Computed values

According to r2SCAN meta-GGA, grain boundary diffusion of P along the Σ5 (210)[001] symmetric tilt grain boundary in fcc Ir (remark: this method missed its lab check) has an Arrhenius activation energy for diffusion along [001], including any point-defect formation term of 1.74 eV, an Arrhenius activation energy for diffusion along [1-20], including any point-defect formation term of 2.05 eV, a change in diffusion activation energy from bulk to boundary (direction of lowest activation energy) of -0.39 eV and a lowest grain-boundary diffusion activation energy relative to bulk, including the segregation energy of -2.56 eV.